According to r2SCAN+rVV10, C12H21N2NaS (P-1) has a 45 component of the elastic stiffness tensor in Voigt notation of -1.3 GPa, a 46 component of the elastic stiffness tensor in Voigt notation of -2.0 GPa and a 56 component of the elastic stiffness tensor in Voigt notation of -0.1 GPa.